rutile titanium(IV) oxide, vacant O site complexed with H at an interstitial site, C2v-symmetric defect, net charge +1 by RPBE at r2SCAN's lattice (remark: the perfect host has unstable modes in r2SCAN; the H fills the vacancy) → mean bond length d_H–Ti from the defect H to its 3 nearest Ti atoms (78-atom host supercell, 1×1×1 k-mesh) 2.085 angstrom